With PBEsol on rescaled r²SCAN geometries, we obtain for decohesion between adjacent (100) planes in CdSe (F-43m, No. 216) (fracture surfaces ending in Se and Cd layers respectively, originally 1.53 Å apart) (remark: not checked against measurements; may be of another magnetic state; may depend on the slab's thickness) a relaxed cleavage energy (sum over both faces, 1×1 cell) of 2.65 J/m² and an unrelaxed cleavage energy (total for both faces) of 2.91 J/m².

Calculations on antipolar orthorhombic Pbca Hf0.5Zr0.5O2 (Hf16Zr16O64 SQS supercell, one configuration, matched to the polar phase's (101) plane at -2% biaxial strain, own lowest-energy orientation) with r²SCAN+rVV10 (remark: not checked against measurements) yield an energy above the polar Pca2_1 film of -26.5 meV per formula unit.

Calculations on the band of the umbrella of CH3 bonded to Si (one mode per cell) at the reacting site before the step SiH2CH3* → SiH* + CH4(g) (at two bonded surface atoms (Si-SiH2CH3 and Si-H)) on otherwise hydrogen-terminated Si(110) surface (cell covering 1.3 square nanometres) with r²SCAN+rVV10 (remark: not checked against measurements) yield an integrated IR absorption intensity per cell, polarised along the surface normal of 3.6 km/mol.

Calculations on the band of the symmetric Si-F stretch of F bonded to Si (one mode per cell) at the reacting site before the step F* + SiF3* → SiF4 (earlier: SiF4 dissociates at its bond to F) on bare Ir(111) (1.0 nm² cell) with PBEsol (remark: not checked against measurements) yield an integrated IR absorption intensity per cell, polarised along the surface normal of 79 km/mol.

Calculations on Be on B's site next to a vacancy of N in BN (F-43m) (charge +1, spin 1/2, about C3v symmetry, nucleus: B with 4 N at 1.55 to 1.60 Å, 2.4 Å from the atom with the most spin, mean of 6 alike) with PBEsol on HSE06 geometries yield a ¹¹B Fermi contact term A_iso of 4.76 MHz, an axial part b of the boron-11 hyperfine tensor (where A∥ = a + 2b) of 0.90 MHz, a boron-11 quadrupole coupling constant (QCC) of 0.60 MHz and an integrated spin magnetization in the atom's Voronoi volume of 0.007 electrons.

With PBE0-D3(BJ)//ωB97X-D3(BJ), we obtain for the gas-phase protolysis Nb(CH3)3Cl2 + HI → Nb(CH3)3ClI + HCl (remark: the same calculation in ωB97M-V missed its lab check on activation energies) a ΔH‡(298 K) relative to separated reactants on the singlet surface of 40.4 kJ/mol.

With PBE0-D3(BJ)/SMD//B3LYP-D4 with no outer waters, we obtain for the aqueous conversion of [Co(C2H3O2)(OH)(H2O)4]⁺ (octahedral, singlet, ligand bound by 1 carboxyl O) to [Co(C2H3O2)(OH)(H2O)3]⁺ (octahedral, singlet, ligand bound by 2 carboxyl O) (balanced by liquid water; ligand, in any protonation state: acetate) (remark: not checked against measurements) a standard free energy change ΔG° at 25 °C of 9.5 kJ/mol.

With binary-encounter-Bethe (BEB) theory on G0W0 levels//ωB97X-D3(BJ), we obtain for gaseous TiH2 (name: titanium dihydride) (remark: not checked against measurements) a total ionisation cross section σ_ion for 50 eV electrons of 5.76 Å², a total ionisation cross section σ_ion for 70 eV electrons of 5.80 Å², a total ionisation cross section σ_ion for 100 eV electrons of 5.51 Å², a total ionisation cross section σ_ion for 200 eV electrons of 4.30 Å², a total ionisation cross section σ_ion for 500 eV electrons of 2.52 Å² and a total ionisation cross section σ_ion for 1000 eV electrons of 1.53 Å².

With r2SCAN, we obtain for an O atom (bonded to 4 Zn at 1.93 to 2.07 Å) in amorphous In-Ga-Zn oxide (In:Ga:Zn = 1:3:6) (defect-free, quenched sample 8) (remark: such values missed their lab check; a learned potential made the glass) a NQCC C_Q for ¹⁷O of 1.01 MHz and an EFG asymmetry parameter η of 0.56.

Calculations on the gas-phase dissociative electron attachment e⁻ + Y(allyl)3 → Y(allyl)2⁻ + allyl with ωB97M-V//ωB97X-D3(BJ) (remark: not checked against measurements; a ground state's spin is unsure) yield a thermochemical threshold at 0 K of 2.61 eV.

Calculations on the reaction Ru(MeCp)2* → Ru(cyclo[C(CH2)CHCHCHCH])(MeCp)* + H* on Ru(0001) precovered with 7.5 NH per nm² (1.59 nm² cell) with rev-vdW-DF2 (remark: this method missed its lab check on clean surfaces' barriers; the layer has a lower arrangement that the search missed; any barrier to entering the layer is left out) yield an E_a,app (from the gas-phase reactant) of 0.04 eV.

Calculations on a Si dangling bond (backed by three C) near the interface of SiO2 on the polar faces of 4H-SiC (model 3) (0.6 Å into the 4H-SiC from interface 1, the Si face, (0001), of 4H-SiC against SiO2, total charge 0, reaction: Si• + HCl → Si-Cl + H) with HISS (remark: one path at one site in one model; not checked against measurements) yield a reaction energy for infinitely separated reactants and products of 0.05 eV.

Calculations on the point defect B_i in quartz (SiO2) (P3221, No. 154) (net magnetization 0 μB (q = +3), 1 μB (q = +2)) with HISS (remark: one charge is never the lowest (negative U); an unsure charge correction) yield a total mass-weighted distortion ΔQ (+3/+2) of 5.16 amu^½ Å and a largest shift in atomic position between the relaxed +3 and +2 charge states of 0.81 Å.

With one-shot HSE06 on r²SCAN+rVV10 orbitals and geometries, we obtain for a free-standing (011) film of 8 cation layers cut from polar orthorhombic (Pca21) Hf0.5Zr0.5O2 (polar axis c, Hf and Zr in alternate planes, with 3 × (O replaced by NH) on each face per 37 Å² cell) (remark: not checked against measurements; it may have no barrier to the lower form; sensitive to the arrangement of H; only metastable; the k-mesh can miss a band edge) a bulk-referenced electron affinity (negative polarization face) of 0.59 eV.

With ωB97M-V/C-PCM//B3LYP-D4, we obtain for acid hydrolysis by H3O⁺ of the Si–H bond of the silicon model cluster Si(SiH3)(OH)2–H in water (adduct-free direct pathway, 1 M etchant, 3 added explicit waters) (remark: this method missed its lab check; probably too high, as the hydronium must stay beside the bond) a Gibbs free energy of association of the separated reactants into the reactant complex at 25 °C of 33.1 kJ/mol, a relative Gibbs free energy of the TS for Si–O formation, Si–H cleavage and 2 H transfers at 25 °C (separated reactants = 0) of 118.3 kJ/mol and a relative Gibbs energy of the post-reaction complex (25 °C, separated reactants as zero) of -44.2 kJ/mol.

With r²SCAN-D4/SMD//B3LYP-D4, we obtain for Si–Si bond cleavage by water in the Si cluster model SiF3-SiH2OH in the aqueous phase (3 additional explicit water molecules, pure water, associative mechanism) (remark: this method missed its lab check) a relative Gibbs energy of the post-reaction complex (25 °C, separated reactants as zero) of -120.4 kJ/mol.

With ωB97M-V//ωB97X-D3(BJ), we obtain for the gas-phase ion-pair formation e⁻ + Sb(tBu)Cl2 → Sb(tBu)Cl⁺ + Cl⁻ + e⁻ (remark: not checked against measurements) a thermochemical threshold at 0 K of 7.53 eV.

With PBEsol on r²SCAN geometries, we obtain for Be impurity in RuAl (Pm-3m, No. 221) (chemical potentials bounded by the elemental phases or spontaneous vacancy formation, competing compounds not considered) (remark: the same calculation in r2SCAN missed its lab check; this route is in doubt) a Ru-rich equilibrium activation enthalpy of diffusion via V_Ru, with its most stable site as the zero of energy of 4.69 eV, a Q (V_Al mechanism, equilibrium, Ru-rich, from the most stable site) of 5.60 eV, a Q (V_Ru mechanism, equilibrium, Al-rich, from the most stable site) of 2.69 eV and an Al-rich equilibrium activation enthalpy of diffusion via V_Al, with its most stable site as the zero of energy of 8.61 eV.

With PBEsol + defect scattering theory, we obtain for the Vac_Al-N_i associate in AuAl (P21/m, No. 11) (V_Al on 2e, nearest neighbor of the site Au at 2.61 Å, monoclinic β = 92°) (remark: not checked against measurements; a host atom left its site as it relaxed; may depend on the cell's size; only metastable, as the same atoms are lower as a pair) a direction-averaged residual resistivity per atomic percent in the dilute limit of 31.8 μΩ cm per at.%.

With r²SCAN+rVV10, we obtain for the reaction OH* + phenol → OPh* + H2O (surface group's replacement) on hydroxylated cubic bixbyite In2O3(111) with 3.4 bridging OH groups per nm² (cell cross-section 1.78 nm² parallel to the surface) (remark: not checked against measurements) a reactant adsorption energy (negative if bound) of -1.58 eV and a best-site reaction energy including product desorption, from separated reactants to separated products (best of the sites found) of -0.78 eV.

Calculations on an In atom (bonded to 6 O; to 5 O without the defect; 3.14 Å from the defect) at an O vacancy (charge +2; the missing O was bonded to 3 In; nearest metals In at 2.2 Å, In at 2.5 Å, In at 3.1 Å, Ga at 3.5 Å and In at 3.5 Å) in amorphous In-Ga-Zn oxide (In:Ga:Zn = 3:1:1) with HSE06 on r²SCAN geometries (remark: such values missed their lab check, which had only other elements; a learned potential made the glass) yield a ¹¹⁵In NQCC (C_Q) of 298 MHz.

Calculations on the point defect Pb_Ta in orthorhombic Ta3N5 (8f Wyckoff site, 6 N neighbours, mean distance 2.09 Å) with r2SCAN yield a QTAIM charge of the Pb atom with the defect in the +3 charge state of 1.15 e, a QTAIM charge of the Pb atom with the defect in the -1 charge state of 1.87 e and a QTAIM charge of the Pb atom with the defect in the -3 charge state of 1.31 e.

Calculations on interstitial N at the Σ5 (310)[001] symmetric tilt grain boundary in θ-CuAl2 (segregant areal density 1.1 nm^-2) with r2SCAN (remark: not checked against measurements; may include another fault beside the boundary) yield a segregation energy relative to the equivalent site in bulk CuAl2 (negative if bound), most stable site of -0.18 eV.

Calculations on the rupture of the Si–N linkage upon OH⁻ attack on Si(NH2)3–NH2 (a molecular model of silicon nitride) in aqueous media (associative pathway, 6 additional explicit waters, etchant concentration 1 mol/L) with ωB97M-V/C-PCM//B3LYP-D4 (remark: this method missed its lab check; ωB97M-V's Si-N barriers are far below those from measured etch rates) yield a Gibbs energy of activation at 25 °C taken as the largest increase from the reactants or any preceding minimum of 71.0 kJ/mol and a decadic logarithm of the Eyring–Polanyi rate per bond in s⁻¹ at 25 °C with etchant at 1 mol dm⁻³ of 0.3.